[LDA] indium fluoride (InF3) (R-3c), (0001)-plane biaxial strain: -2%: mean electron mass = 0.63 electron masses
[LMBJ] CdZnSe2 (Pmc21): mean electron mass = 0.18 electron masses
[PBEsol+D3(BJ)] C2H8N2 (P21/c): mean electron mass = 0.66 electron masses
[r2SCAN] CdZn3Se3Te (Imm2): mean electron mass = 0.11 electron masses
[LDA] BaSrSc4O8 (P1): mean electron mass = 0.52 electron masses
[AK13] C3H7PO2 (P-1), at 3 GPa: mean electron mass = 4.21 electron masses
[rVV10] GaNBr (C2/m): mean electron mass = 0.59 electron masses
[r2SCAN] CaCdOS (P63mc): mean electron mass = 0.29 electron masses
[PBEsol] In6Al3GaP10 (Pm): mean electron mass = 0.13 electron masses
[PBEsol] MgAgGaSe3 (Cm) (remark: doubtful: the gap is so narrow that the bands may be inverted): mean electron mass = 0.08 electron masses
[r2SCAN+D3(BJ)] C6N6O3 (P21), at 4 GPa: mean electron mass = 2.13 electron masses
[HSE06] AgLiCdSiS4 (I-4): mean electron mass = 0.27 electron masses
[PBEsol+U] nickel tantalate (NiTa2O6) (Cmmm) (remark: not the ground state; doubtful): mean electron mass = 0.83 electron masses
[LDA] Cs4Ca2Cl4IBr3 (Amm2), uniaxial [010] strain of -0.5%: mean electron mass = 0.35 electron masses
[MN12-SX] potassium thioarsenate (K3AsS4) (I-43m) (remark: doubtful): mean electron mass = 0.72 electron masses
[r2SCAN+D3(BJ)] AuCN (R3m): mean electron mass = 0.42 electron masses
[optB88-vdW] Cs2LaYO4 (P2/m): mean electron mass = 0.49 electron masses
[PBEsol] MgAg2ZrSe4 (I-4), (001)-plane biaxial strain: +2.4%: mean electron mass = 0.69 electron masses
[MS1] Rb2LaLuTe4 (P2/m) (remark: doubtful): mean electron mass = 0.51 electron masses
[rVV10] C7H5P (Pc): mean electron mass = 2.14 electron masses
[r2SCAN] chalcopyrite MgSiP2 (I-42d): mean electron mass = 0.35 electron masses
[r2SCAN+D3(BJ)] C10H8N2S2 (P21/c), at 3 GPa: mean electron mass = 1.13 electron masses
[HSE06] ferroelectric lithium tantalate (R3c), uniaxial [1-100] strain of -1%: mean electron mass = 0.96 electron masses
[r2SCAN+D4] C4H6O2S2 (P-1) (remark: doubtful): mean electron mass = 3.98 electron masses